DFT results

- cubic Cu (space group Fm$\bar{3}$m), pair of substitutional Mo and P atoms on the Cu sublattice, supercell of 108 sites, pair distance 4.46 Å, ideal sites 4.37 Å apart, 2 shared host neighbours: PBEsol on rescaled r²SCAN geometries (remark: the same calculation in r2SCAN missed its lab check on indium's pairs in Cu and Ag) binding energy of the complex (positive if association is favoured) 0.079 eV
- cubic Al (space group Fm$\bar{3}$m), interstitial O paired with F sitting off-centre in the Al vacancy, 108-site supercell, pair separation 2.66 Å, 1 common host neighbor, F coordinated by 3 Al and O by 4 Al: r2SCAN (remark: not checked against measurements; may include binding to the vacancy beside F; the interaction reaches far, so further shells and periodic images may matter) binding energy of the complex (positive if association is favoured) 0.268 eV